{"compound": "zinc mercury telluride ZnHgTe2", "space_group": "P3m1", "system": "(11-20) plane strained biaxially by +1.5%", "method": "r2SCAN meta-GGA", "lattice parameter a [Å]": 4.504, "unit-cell parameter c [Å]": 15.02, "mass density [g/cm3]": 6.653, "⟨dNN⟩ [Å]": 2.736, "smallest first-neighbour distance of mercury [Å]": 2.821, "longest Hg bond length in the first coordination shell [Å]": 2.847}